Simulation summary

Task: estimate the DFT-PBEsol result for V randomly substituted for Rh in Rh (space group Fm3̄m, No. 225) (2.9 defects per 100 lattice sites).
Answer: typical distance from V to the nearest V 4.17 Å, typical distance from V to the nearest Rh 2.61 Å and typical distance from Rh to the nearest Rh 2.65 Å